Simulation summary

hexagonal lanthanum oxide in P-3m1, #164, complex of germanium at the lanthanum position and germanium at the lanthanum position, lowest-energy structure taken separately for each charge; hybrid DFT (HSE06) (remark: its two charges lie on unlike sites or axes; not checked against measurements); (−2/0) defect level above the top of the valence band 3.61 eV; pressure coefficient of the (0/-2) transition level relative to the valence band maximum 52 meV/GPa; ∂(E_CBM − ε(0/-2))/∂P -47 meV/GPa
4H-silicon carbide, complex of oxygen at the carbon position and the carbon vacancy, on a hexagonal C lattice site and a quasi-cubic C lattice site, respectively, total spin moment 1 μB in the +1 charge state and 0 μB in the 0 charge state; hybrid DFT (HSE06); (0/+1) defect level above the top of the valence band 1.69 eV; (0/+1) defect level below the bottom of the conduction band 1.45 eV
orthorhombic disilicon dinitride oxide in Cmc21, #36, complex of fluorine at the oxygen position and fluorine at the oxygen position, lowest-energy structure taken separately for each charge; hybrid DFT (HSE06) (remark: the pair may not be bound; its two charges lie on unlike sites or axes; not checked against measurements); (−2/0) defect level above the top of the valence band 4.47 eV; pressure coefficient of the (0/-2) transition level relative to the valence band maximum -12 meV/GPa; ∂(E_CBM − ε(0/-2))/∂P 69 meV/GPa
ferroelectric LiTaO3 in R3c, interstitial Pd; hybrid DFT (HSE06) (remark: a lower state may be missing; less sure for a partly filled d or f shell; the host's gap is unsure; the guest may have taken a host atom's site; this method missed its lab check); (+1/+2) defect level above the top of the valence band 3.35 eV; (+1/+2) defect level below the bottom of the conduction band 2.08 eV; (0/+1) defect level above the top of the valence band 3.80 eV; (0/+1) defect level below the bottom of the conduction band 1.63 eV
monoclinic zirconia, complex of chlorine at the oxygen position and tantalum at the zirconium position, lowest-energy structure taken separately for each charge; DD-r2SCAN (remark: not checked against measurements); (−2/0) defect level above the top of the valence band 5.60 eV; pressure coefficient of the (0/-2) transition level relative to the valence band maximum 26 meV/GPa; ∂(E_CBM − ε(0/-2))/∂P -24 meV/GPa
α-quartz silica in P3221, #154, complex of zirconium at the silicon position and the silicon vacancy, total magnetization (μB): 0 for q = 0, 1 for q = -1; HISS (remark: this method missed its lab check); (−1/0) defect level above the top of the valence band 3.05 eV; (−1/0) defect level below the bottom of the conduction band 5.92 eV
wurtzite beryllium oxide, fluorine at the oxygen position, total magnetization (μB): 1 for q = 0, 0 for q = -1; DD-r2SCAN (remark: one charge is never the lowest (negative U)); (−1/0) defect level above the top of the valence band 8.75 eV; (−1/0) defect level below the bottom of the conduction band 2.96 eV
wurtzite AlN in P63mc, C on Al's site, net spin 1 μB at charge +2 and 0 μB at charge +1; HISS (remark: this method missed its lab check); (+1/+2) defect level above the top of the valence band 0.94 eV; (+1/+2) defect level below the bottom of the conduction band 5.67 eV
diamond cubic Si in Fd-3m, S on Si's site next to interstitial Ni, in its lowest form at each charge; DD-r2SCAN; (+1/+2) defect level above the top of the valence band 0.39 eV; pressure coefficient of the (+2/+1) transition level relative to the valence band maximum -5 meV/GPa; ∂(E_CBM − ε(+2/+1))/∂P -12 meV/GPa
Ga7AlAs8 in F-43m, Ru on Al's site, an ordered alloy; G0W0 from r2SCAN + r2SCAN relaxation energies (remark: spin-orbit coupling matters here, and is left out; less sure for a partly filled d or f shell; not converged with the cell's size; not checked against measurements); (0/+1) defect level above the top of the valence band 0.85 eV; (−1/0) defect level above the top of the valence band 1.39 eV
rhombohedral indium gallium zinc oxide in R3m, #160, nitrogen at the oxygen position, at the 3a Wyckoff position with 3 Ga nearest neighbours, average distance 1.91 Å; hybrid DFT (HSE06) (remark: not converged with the cell's size; a charge may not be stable; the host's gap may be too narrow; not checked against measurements); (0/+1) defect level above the top of the valence band 0.09 eV
rhombohedral BaTiO3 in R3m, interstitial Ta; hybrid DFT (HSE06) (remark: a lower state may be missing; spin-orbit coupling matters here, and is left out; less sure for a partly filled d or f shell; the host's gap is unsure; the guest may have taken a host atom's site; this method missed its lab check); (+3/+4) defect level above the top of the valence band 3.30 eV; (+3/+4) defect level below the bottom of the conduction band 0.86 eV
cubic Sc2O3 in Ia-3, N on O's site, net spin 1 μB at charge +2 and 0 μB at charge +1; HISS (remark: this method missed its lab check); (+1/+2) defect level above the top of the valence band 2.46 eV; (+1/+2) defect level below the bottom of the conduction band 4.19 eV
diamond-cubic Ge in Fd-3m, Re on Ge's site, in its lowest form at each charge; hybrid DFT (HSE06); (−1/0) defect level above the top of the valence band 0.12 eV; pressure coefficient of the (0/-1) transition level relative to the valence band maximum -3 meV/GPa; ∂(E_CBM − ε(0/-1))/∂P 54 meV/GPa
zinc-blende CdTe in F-43m, interstitial Te, net spin 1 μB at charge +1 and 0 μB at charge 0; hybrid DFT (HSE06); (0/+1) defect level above the top of the valence band 0.33 eV; (0/+1) defect level below the bottom of the conduction band 1.19 eV
orthorhombic silicon carbodiimide nitride in Aea2, #41, ruthenium at the carbon position; hybrid DFT (HSE06) (remark: less sure for a partly filled d or f shell; the host's gap may be too narrow); (0/+1) defect level above the top of the valence band 1.97 eV; (0/+1) defect level below the bottom of the conduction band 3.81 eV; (−1/0) defect level above the top of the valence band 2.83 eV; (−1/0) defect level below the bottom of the conduction band 2.95 eV
zinc-blende cadmium sulfide in F-43m, #216, bismuth at the cadmium position; HSE06 + a hydrogenic model with r2SCAN's band mass (remark: spin-orbit coupling matters here, and is left out); (0/+1) defect level above the top of the valence band 2.08 eV; (0/+1) defect level below the bottom of the conduction band 0.03 eV
YAG (YAG) in Ia-3d, #230, rhodium at the aluminum position, at the 16a Wyckoff position with 6 O nearest neighbours, average distance 1.92 Å; DD-RSH-CAM (remark: less sure for a partly filled d or f shell; the host's gap may be too wide); (−2/−1) defect level above the top of the valence band 6.49 eV; (−2/−1) defect level below the bottom of the conduction band 1.59 eV
2H-molybdenum ditelluride in P63/mmc, #194, iron in an interstitial position; hybrid DFT (HSE06) (remark: a lower state may be missing; less sure for a partly filled d or f shell; this method missed its lab check); (0/+1) defect level above the top of the valence band 0.44 eV; (0/+1) defect level below the bottom of the conduction band 0.77 eV
α-alumina, manganese at the aluminum position, total magnetization (μB): 4 for q = 0, 5 for q = -1; hybrid DFT (HSE06); (−1/0) defect level above the top of the valence band 3.86 eV; (−1/0) defect level below the bottom of the conduction band 4.25 eV
tetragonal rutile tin dioxide, tin vacancy, spin-polarized, total moment 1 μB at charge state -1 and 2 μB at charge state -2, not the lowest-energy structure but a metastable one at charge state -1; DD-r2SCAN (remark: may be a broken-symmetry spin state; one charge is never the lowest (negative U)); (−2/−1) defect level above the top of the valence band 2.34 eV; (−2/−1) defect level below the bottom of the conduction band 1.65 eV
ZnTe in F-43m, Gd on Zn's site; hybrid DFT (HSE06) (remark: spin-orbit coupling matters here, and is left out; this method missed its lab check; 4f levels left out); (0/+1) defect level above the top of the valence band 1.92 eV; (0/+1) defect level below the bottom of the conduction band 0.41 eV
beta-Si3N4 in P63/m, C on Si's site next to Hf on Si's site, net spin 1 μB at charge +1 and 0 μB at charge 0, in a metastable form at charge 0; DD-r2SCAN; (0/+1) defect level above the top of the valence band 1.66 eV; (0/+1) defect level below the bottom of the conduction band 5.29 eV
monoclinic boron carbide in Cm, #8, argon in an interstitial position; hybrid DFT (HSE06) (remark: the carriers may be the host's own; a lower state may be missing; the guest may have taken a host atom's site; the host's gap may be too narrow; this method missed its lab check); (0/+2) defect level above the top of the valence band 1.49 eV; (0/+2) defect level below the bottom of the conduction band 2.32 eV; (−2/0) defect level above the top of the valence band 2.97 eV; (−2/0) defect level below the bottom of the conduction band 0.84 eV
OH on Se's site in free-standing monolayer GeSe (puckered); r2SCAN+rVV10 + spin-orbit coupling (remark: one charge is never the lowest in HSE06 (negative U); such values missed their lab check); (0/+1) defect level above the top of the valence band 0.62 eV; (0/+1) defect level below the bottom of the conduction band 0.95 eV; ε(+1/0) vs. vacuum -4.35 eV; (−1/0) defect level above the top of the valence band 0.58 eV; (−1/0) defect level below the bottom of the conduction band 0.99 eV; ε(0/-1) vs. vacuum -4.39 eV
zinc-blende SiGe in F-43m, #216, complex of carbon at the silicon position and hydrogen in an interstitial position, atomically ordered alloy, net magnetization 1 μB/cell (q = 0), 0 μB/cell (q = -1), metastable structure at q = -1; DD-r2SCAN (remark: the same atoms are lower as another defect); (−1/0) defect level above the top of the valence band 0.88 eV; (−1/0) defect level below the bottom of the conduction band 0.22 eV
zinc oxide, complex of indium at the zinc position and the zinc vacancy, lowest-energy structure taken separately for each charge; HSEsol (remark: not checked against measurements); (0/+1) defect level above the top of the valence band 0.36 eV; pressure coefficient of the (+1/0) transition level relative to the valence band maximum -21 meV/GPa; ∂(E_CBM − ε(+1/0))/∂P 35 meV/GPa
rhombohedral bismuth telluride, niobium at the bismuth position; DD-RSH-CAM (remark: spin-orbit coupling matters here, and is left out; less sure for a partly filled d or f shell; a charge may not be stable; this method missed its lab check); (+1/+2) defect level above the top of the valence band 0.11 eV; (+1/+2) defect level below the bottom of the conduction band 0.59 eV; (0/+1) defect level above the top of the valence band 0.26 eV; (0/+1) defect level below the bottom of the conduction band 0.44 eV; (−1/0) defect level above the top of the valence band 0.66 eV; (−1/0) defect level below the bottom of the conduction band 0.04 eV
HZO in Cmmm, #65, silver at the hafnium position; r2SCAN with HSE06 band edges (remark: less sure for a partly filled d or f shell; the host's gap may be too narrow); (0/+1) defect level above the top of the valence band 0.93 eV; (0/+1) defect level below the bottom of the conduction band 4.37 eV; (−1/0) defect level above the top of the valence band 1.18 eV; (−1/0) defect level below the bottom of the conduction band 4.12 eV; (−2/−1) defect level above the top of the valence band 1.88 eV; (−2/−1) defect level below the bottom of the conduction band 3.42 eV
zircon-type ZrSiO4, complex of aluminum at the silicon position and fluorine at the oxygen position, lowest-energy structure taken separately for each charge; HSEsol (remark: not checked against measurements); (0/+1) defect level above the top of the valence band 0.14 eV; pressure coefficient of the (+1/0) transition level relative to the valence band maximum -5 meV/GPa; ∂(E_CBM − ε(+1/0))/∂P 30 meV/GPa
magnesium aluminate spinel in Fd-3m, #227, gold in an interstitial position; G0W0 from r2SCAN + r2SCAN relaxation energies (remark: a lower state may be missing; spin-orbit coupling matters here, and is left out; less sure for a partly filled d or f shell; an unsure finite-size correction; the host's gap may be too narrow; not converged with the cell's size; not checked against measurements); (+2/+3) defect level above the top of the valence band 1.67 eV
InAl3P4 in P-43m, interstitial Ag, an ordered alloy; HSE06 + a hydrogenic model with r2SCAN's band mass (remark: a lower state may be missing; less sure for a partly filled d or f shell; the host's gap may be too narrow; this method missed its lab check); (0/+1) defect level above the top of the valence band 2.32 eV; (0/+1) defect level below the bottom of the conduction band 0.08 eV